When Hf5InS8 (#12) is calculated with r2SCAN, the volume-specific absorption cross-section σ_abs/V of a small sphere in H₂O (400–700 nm) is 15 μm²/μm³ and the volume-specific absorption cross-section σ_abs/V of a small sphere in H₂O (700–1350 nm) is 11 μm²/μm³.
We ran r2SCAN on Ag7Ba2In (#115) and found that its volume-specific absorption cross-section σ_abs/V of a small sphere in H₂O (400–700 nm) is 32 μm²/μm³ and its volume-specific absorption cross-section σ_abs/V of a small sphere in H₂O (700–1350 nm) is 4.4 μm²/μm³.
When B2 AuLu is calculated with r2SCAN, the volume-specific absorption cross-section σ_abs/V of a small sphere in H₂O (400–700 nm) is 34 μm²/μm³ and the volume-specific absorption cross-section σ_abs/V of a small sphere in H₂O (700–1350 nm) is 3.4 μm²/μm³.
When NSc3Se (#63) is calculated with r2SCAN, the volume-specific absorption cross-section σ_abs/V of a small sphere in H₂O (400–700 nm) is 22 μm²/μm³ and the volume-specific absorption cross-section σ_abs/V of a small sphere in H₂O (700–1350 nm) is 8.1 μm²/μm³.
When Ca3InPt8 (#160) is calculated with r2SCAN, the volume-specific absorption cross-section σ_abs/V of a small sphere in H₂O (400–700 nm) is 15 μm²/μm³ and the volume-specific absorption cross-section σ_abs/V of a small sphere in H₂O (700–1350 nm) is 4.9 μm²/μm³.
When Ag5La (#191) is calculated with r2SCAN, the volume-specific absorption cross-section σ_abs/V of a small sphere in H₂O (400–700 nm) is 31 μm²/μm³ and the volume-specific absorption cross-section σ_abs/V of a small sphere in H₂O (700–1350 nm) is 4.3 μm²/μm³.
We ran r2SCAN on La2Pt2Zn (#127) and found that its volume-specific absorption cross-section σ_abs/V of a small sphere in H₂O (400–700 nm) is 18 μm²/μm³ and its volume-specific absorption cross-section σ_abs/V of a small sphere in H₂O (700–1350 nm) is 6.4 μm²/μm³.
We ran r2SCAN on ZnGa4Al2 (P21/m) and found that its volume-specific absorption cross-section σ_abs/V of a small sphere in H₂O (400–700 nm) is 3.9 μm²/μm³ and its volume-specific absorption cross-section σ_abs/V of a small sphere in H₂O (700–1350 nm) is 1.1 μm²/μm³.
We ran r2SCAN on AgInSr2 (#225) and found that its volume-specific absorption cross-section σ_abs/V of a small sphere in H₂O (400–700 nm) is 29 μm²/μm³ and its volume-specific absorption cross-section σ_abs/V of a small sphere in H₂O (700–1350 nm) is 13 μm²/μm³.
When Sr2Ir3AuGe4 (P-4m2) is calculated with r2SCAN, the volume-specific absorption cross-section σ_abs/V of a small sphere in H₂O (400–700 nm) is 27 μm²/μm³ and the volume-specific absorption cross-section σ_abs/V of a small sphere in H₂O (700–1350 nm) is 4.6 μm²/μm³.
We ran r2SCAN on B3Rh6Si (#11) and found that its volume-specific absorption cross-section σ_abs/V of a small sphere in H₂O (400–700 nm) is 18 μm²/μm³ and its volume-specific absorption cross-section σ_abs/V of a small sphere in H₂O (700–1350 nm) is 5.5 μm²/μm³.
We ran r2SCAN on Sc6AsP2Se3 (C2/m) and found that its volume-specific absorption cross-section σ_abs/V of a small sphere in H₂O (400–700 nm) is 12 μm²/μm³ and its volume-specific absorption cross-section σ_abs/V of a small sphere in H₂O (700–1350 nm) is 15 μm²/μm³.
When Au4BiSn3 (#65) is calculated with r2SCAN, the volume-specific absorption cross-section σ_abs/V of a small sphere in H₂O (400–700 nm) is 6.5 μm²/μm³ and the volume-specific absorption cross-section σ_abs/V of a small sphere in H₂O (700–1350 nm) is 1.7 μm²/μm³.
When Ba2AlGe3 (Fmmm) is calculated with r2SCAN, the volume-specific absorption cross-section σ_abs/V of a small sphere in H₂O (400–700 nm) is 16 μm²/μm³ and the volume-specific absorption cross-section σ_abs/V of a small sphere in H₂O (700–1350 nm) is 11 μm²/μm³.
We ran r2SCAN on Ag2LaMg3 (#191) and found that its volume-specific absorption cross-section σ_abs/V of a small sphere in H₂O (400–700 nm) is 26 μm²/μm³ and its volume-specific absorption cross-section σ_abs/V of a small sphere in H₂O (700–1350 nm) is 4.5 μm²/μm³.
When Al4Au3La2Sn (#115) is calculated with r2SCAN, the volume-specific absorption cross-section σ_abs/V of a small sphere in H₂O (400–700 nm) is 15 μm²/μm³ and the volume-specific absorption cross-section σ_abs/V of a small sphere in H₂O (700–1350 nm) is 6.3 μm²/μm³.
We ran r2SCAN on La3CoAl (C2/m) and found that its volume-specific absorption cross-section σ_abs/V of a small sphere in H₂O (400–700 nm) is 15 μm²/μm³ and its volume-specific absorption cross-section σ_abs/V of a small sphere in H₂O (700–1350 nm) is 4.7 μm²/μm³.
When La5ScSe6 (#12) is calculated with r2SCAN+rVV10, the volume-specific absorption cross-section σ_abs/V of a small sphere in H₂O (400–700 nm) is 33 μm²/μm³ and the volume-specific absorption cross-section σ_abs/V of a small sphere in H₂O (700–1350 nm) is 18 μm²/μm³.
We ran r2SCAN+rVV10 on SbSe (#44) and found that its volume-specific absorption cross-section σ_abs/V of a small sphere in H₂O (400–700 nm) is 7.6 μm²/μm³ and its volume-specific absorption cross-section σ_abs/V of a small sphere in H₂O (700–1350 nm) is 3.7 μm²/μm³.
We ran r2SCAN on AlC4Ti3 (#221) and found that its volume-specific absorption cross-section σ_abs/V of a small sphere in H₂O (400–700 nm) is 16 μm²/μm³ and its volume-specific absorption cross-section σ_abs/V of a small sphere in H₂O (700–1350 nm) is 7.4 μm²/μm³.
We ran r2SCAN on Ag4CaZn (#51) and found that its volume-specific absorption cross-section σ_abs/V of a small sphere in H₂O (400–700 nm) is 29 μm²/μm³ and its volume-specific absorption cross-section σ_abs/V of a small sphere in H₂O (700–1350 nm) is 2.2 μm²/μm³.
We ran r2SCAN+rVV10 on La4RuBi2 (I4/mmm) and found that its volume-specific absorption cross-section σ_abs/V of a small sphere in H₂O (400–700 nm) is 13 μm²/μm³ and its volume-specific absorption cross-section σ_abs/V of a small sphere in H₂O (700–1350 nm) is 7.5 μm²/μm³.
When Fe2PdRh (#123) is calculated with r2SCAN, the volume-specific absorption cross-section σ_abs/V of a small sphere in H₂O (400–700 nm) is 12 μm²/μm³ and the volume-specific absorption cross-section σ_abs/V of a small sphere in H₂O (700–1350 nm) is 5.0 μm²/μm³.
We ran r2SCAN on RhTa3 (#123) and found that its volume-specific absorption cross-section σ_abs/V of a small sphere in H₂O (400–700 nm) is 14 μm²/μm³ and its volume-specific absorption cross-section σ_abs/V of a small sphere in H₂O (700–1350 nm) is 3.5 μm²/μm³.
We ran r2SCAN on InRh7 (#225) and found that its volume-specific absorption cross-section σ_abs/V of a small sphere in H₂O (400–700 nm) is 11 μm²/μm³ and its volume-specific absorption cross-section σ_abs/V of a small sphere in H₂O (700–1350 nm) is 1.8 μm²/μm³.
When In3ZnZr12 (#123) is calculated with r2SCAN, the volume-specific absorption cross-section σ_abs/V of a small sphere in H₂O (400–700 nm) is 15 μm²/μm³ and the volume-specific absorption cross-section σ_abs/V of a small sphere in H₂O (700–1350 nm) is 4.3 μm²/μm³.
When C3Hf4In (#194) is calculated with r2SCAN, the volume-specific absorption cross-section σ_abs/V of a small sphere in H₂O (400–700 nm) is 15 μm²/μm³ and the volume-specific absorption cross-section σ_abs/V of a small sphere in H₂O (700–1350 nm) is 5.6 μm²/μm³.
When Ga2MgNi3 (#191) is calculated with r2SCAN, the volume-specific absorption cross-section σ_abs/V of a small sphere in H₂O (400–700 nm) is 23 μm²/μm³ and the volume-specific absorption cross-section σ_abs/V of a small sphere in H₂O (700–1350 nm) is 4.1 μm²/μm³.
We ran r2SCAN on Ag2Au9Cu (#123) and found that its volume-specific absorption cross-section σ_abs/V of a small sphere in H₂O (400–700 nm) is 33 μm²/μm³ and its volume-specific absorption cross-section σ_abs/V of a small sphere in H₂O (700–1350 nm) is 0.77 μm²/μm³.
When Au2MnPd (#123) is calculated with r2SCAN, the volume-specific absorption cross-section σ_abs/V of a small sphere in H₂O (400–700 nm) is 18 μm²/μm³ and the volume-specific absorption cross-section σ_abs/V of a small sphere in H₂O (700–1350 nm) is 6.3 μm²/μm³.
We ran r2SCAN on Ca3HfPt4 (#123) and found that its volume-specific absorption cross-section σ_abs/V of a small sphere in H₂O (400–700 nm) is 32 μm²/μm³ and its volume-specific absorption cross-section σ_abs/V of a small sphere in H₂O (700–1350 nm) is 3.4 μm²/μm³.
We ran r2SCAN on Ir2RuSc4 (#166) and found that its volume-specific absorption cross-section σ_abs/V of a small sphere in H₂O (400–700 nm) is 16 μm²/μm³ and its volume-specific absorption cross-section σ_abs/V of a small sphere in H₂O (700–1350 nm) is 5.5 μm²/μm³.